DFT results

| Crystal | Symmetry | System | Method | Remark | Highest optical phonon frequency at Γ [cm-1] |
|---|---|---|---|---|---|
| Sn2Ge3S2Se3 | R3m, rhombohedral | at 1 GPa | PET-MAD-S 1.6 (machine-learned potential) | without LO-TO splitting | 267 |
| In2AlGaS4 | I-42m, tetragonal | - | HSE06 | without LO-TO splitting | 483 |
| Na2MgTiSe4 | I-4, tetragonal | at 1 GPa | HSE06 | without LO-TO splitting | 348 |
| Sn2SiGe2 | R3m, rhombohedral | at 4 GPa | r2SCAN | without LO-TO splitting | 391 |